* ordered Hf₀.₂₅Ti₀.₇₅Si [Pm], (001) biaxial strain, ε = +1.5%: r2SCAN electronic DOS in a window of about ±0.2 eV centered on the Fermi energy 0.277 states/eV per atom, energy difference ΔE with respect to the unstrained lattice 5.854 meV/atom, average in-plane stress (σ_xx + σ_yy)/2 (tensile > 0) 4.270 GPa
* GePbCSn [P3m1], (0001) biaxial strain, ε = +3%: PBE electronic DOS in a window of about ±0.2 eV centered on the Fermi energy 0.229 states/eV per atom